Crystal, Space group, Functional, Calculated energy difference ΔE_g between the smallest direct and fundamental band gaps in TASK [eV]
Mg2Zn3Si2O8(O2), C222_1, TASK, 0.02
BeGeN2, Pna21, TASK, 0.00
Zn4BeSi2O8(O2), C2221, TASK, 0.00